DFT results

compound; space group; system; method; remark; result
Hf2TiC3; P2/m; Sc substituting for Hf (ScHf) (site 2 of 3), doped with 25% scandium; PBEsol; -; density of states within about 0.4 eV of the Fermi level 0.220 states/eV per atom
SiWO4; P-4m2; -; RPBE; -; density of states within about 0.4 eV of the Fermi level 0.383 states/eV per atom
ordered Ta0.5Nb0.5C; P4/mmm; -; vdW-DF-cx; -; density of states within about 0.4 eV of the Fermi level 0.337 states/eV per atom
Ti6CN5; C2/m; -; PBE; -; density of states within about 0.4 eV of the Fermi level 0.393 states/eV per atom
L10 PtPd; P4/mmm; biaxially strained by -0.75% in the (001) plane; r2SCAN; doubtful; density of states within about 0.4 eV of the Fermi level 1.509 states/eV per atom
Sc5Ta5Ge6; Pm; neutral vacancy on the Sc sublattice (VSc) (site 4 of 4), 32-atom host supercell; r2SCAN; -; density of states within about 0.4 eV of the Fermi level 0.543 states/eV per atom
6R-CaSi2; R-3m; Al substituting for Si (site 1 of 2), 1 in 16; PBEsol; -; density of states within about 0.4 eV of the Fermi level 0.197 states/eV per atom
TiMoS2Se2; P-6m2; N substituting for S, 1 in 8; PBE+D3(BJ); -; density of states within about 0.4 eV of the Fermi level 0.246 states/eV per atom
Zn3Si2GeS9; -; freestanding sheet; PBEsol; -; density of states within about 0.4 eV of the Fermi level 0.211 states/eV per atom
ZrN; Immm; -; PBEsol; -; density of states within about 0.4 eV of the Fermi level 0.335 states/eV per atom
ordered Si0.5Ge0.25Sn0.25; R3m; neutral native Si interstitial (Si_{i}), 28-atom host supercell; PBEsol; -; density of states within about 0.4 eV of the Fermi level 0.140 states/eV per atom
MgPd3N3F3; Pm; -; LDA; -; density of states within about 0.4 eV of the Fermi level 0.412 states/eV per atom
TiTa2NbC4; R3m; neutral vacancy on the Ta sublattice (VTa) (site 2 of 2), 32-atom host supercell; PBEsol; -; density of states within about 0.4 eV of the Fermi level 0.270 states/eV per atom
ordered PdGe0.5Si0.5; Pmn2_1; Sb substituting for Ge (SbGe), (010) biaxial strain ε_∥ = -3% (ordered-cell indexing), 12.5% Sb; PBE; -; density of states within about 0.4 eV of the Fermi level 0.276 states/eV per atom
Sr4Bi3; I-43d; neutral native Bi interstitial (Bi_{i}), 28-atom host supercell; PBEsol; -; density of states within about 0.4 eV of the Fermi level 0.298 states/eV per atom
RuCoSi; P-62m; -; LAK; -; "density of states within about 0.4 eV of the Fermi level 0.580 states/eV per atom; spin polarisation near the Fermi level -47.95 %; largest spin moment on one atom 1.874 μB"